Computed values

RhF4 in Fdd2 was studied in r2SCAN meta-GGA, where its shear modulus equals 21.8 GPa, its elastic modulus equals 55.4 GPa, its Poisson ratio (ν) equals 0.27, its calculated density equals 4.73 g/cm^3, its hydrostatic bulk modulus equals 31.6 GPa and its universal anisotropy equals 2.0.